Computed values

Crystal, Symmetry, Functional, Result
Co₂PdPtFe₈, C2/m, DFT-LDA, theoretical band gap E_g 0.0 eV
Sr2Zn3Ga4Si, P-4m2, PET-MAD-S 1.6 (machine-learned potential), lowest zone-center optical phonon frequency (negative if imaginary) -42.84 cm^-1
Ag₂AlSbSe₄, Cmme, r2SCAN meta-GGA, volume per atom 22 Å³ per atom
WZn₆, Fm3̄m, GGA-PBEsol, cell length a 7.590 angstrom; density 8.753 g/cm³; nearest-neighbor distance averaged over all atoms 2.683 angstrom